Calculated properties

- V₂Mo₂Ge₃Si₅ (Amm2), Mn(V) center (next to 3 Ge and 7 Si), 1 out of 6: HSE12 density of states within about 0.4 eV of the Fermi level 0.229 states/eV per atom